Computed values

Within PBE+D3, Bi4AsTe4I [C2/m, no. 12] (+2% biaxial strain in the (100) plane) is found to have an E(ε) − E(0) of 5.042 meV atom⁻¹ and an average in-plane normal stress (+ tensile, − compressive) of 1.152 GPa.

Within GFN1-xTB (tight binding), In4P3As [Amm2, no. 38] (-2% uniaxial strain along [001]) is found to have an E(ε) − E(0) of 1.294 meV atom⁻¹ and a σ_uniaxial (tensile > 0) of -0.782 GPa.

kesterite SnZnCu2S4 (-1.5% uniaxial strain along [001]) was studied in GGA-PBE, where its E(ε) − E(0) equals 0.721 meV atom⁻¹ and its σ_uniaxial (tensile > 0) equals -0.733 GPa.

Within PET-MAD-S 1.6 (machine-learned potential), LiZnP [F-43m] (+2.25% uniaxial strain along [110]) is found to have an E(ε) − E(0) of 3.288 meV atom⁻¹ and a σ_uniaxial (tensile > 0) of 2.902 GPa.

Within GGA-PBEsol, CuAu-ordered AlGaN2 [P-4m2, no. 115] (+4.5% shear strain between [110] and [001]) is found to have an E(ε) − E(0) of 11.26 meV atom⁻¹ and a shear component of the stress tensor of 7.350 GPa.

Within PBEsol+U, Ti2LaKO6 [Amm2, no. 38] (+2% biaxial strain in the (001) plane) is found to have an E(ε) − E(0) of 10.45 meV atom⁻¹ and an average in-plane normal stress (+ tensile, − compressive) of 7.028 GPa.

Mn2ZrTiO6 [R3] (-0.75% biaxial strain in the (0001) plane) was studied in SevenNet-0 (machine-learned potential), where its E(ε) − E(0) equals 1.161 meV atom⁻¹ and its average in-plane normal stress (+ tensile, − compressive) equals -2.080 GPa.

An atomically thin sheet of C (-0.8% biaxial strain in its plane) was studied in SCAN, where its E(ε) − E(0) equals 4.850 meV atom⁻¹ and its mean in-plane 2D stress (positive = tensile) equals -3.617 N/m.

Within GGA-PBEsol, PdSn [Pnma] (+1% biaxial strain in the (100) plane) (remark: doubtful) is found to have an E(ε) − E(0) of 1.317 meV atom⁻¹.

Ga2BAs3 [P3m1] (-1% biaxial strain in the (0001) plane) was studied in MACE-MPA-0 (machine-learned potential), where its E(ε) − E(0) equals 1.910 meV atom⁻¹ and its average in-plane normal stress (+ tensile, − compressive) equals -1.498 GPa.

Within SevenNet-l3i5 (machine-learned potential), SnIn5 [R32, no. 155] (+2% biaxial strain in the (0001) plane) (remark: doubtful: it relaxed to a cell whose proportions differ from the given one's by over 8%) is found to have an E(ε) − E(0) of 1.491 meV atom⁻¹ and an average in-plane normal stress (+ tensile, − compressive) of 0.344 GPa.

SiO2 [P6222] (+1% uniaxial strain along [0001], other dimensions held) was studied in GGA-PBE, where its E(ε) − E(0) equals 0.779 meV atom⁻¹ and its σ_uniaxial (tensile > 0) equals 1.911 GPa.